Calculated properties

(101) surface of α-cristobalite SiO2 with 4.9 Q³ silanols/nm², band of the antisymmetric C-H stretch of CH3 bonded to C (the lower in wavenumber of 2 such; one mode per cell) at the reacting site after the step O-MoCl4* + BEt3 → O-MoEtCl3* + BEt2Cl (earlier: MoCl5 binds at O-H and loses Cl as HCl), 1.6 nm² cell by r²SCAN+rVV10 (remark: not checked against measurements; the product may have lower forms) -> IR intensity per cell from the dynamic dipole normal to the surface 0.2 km/mol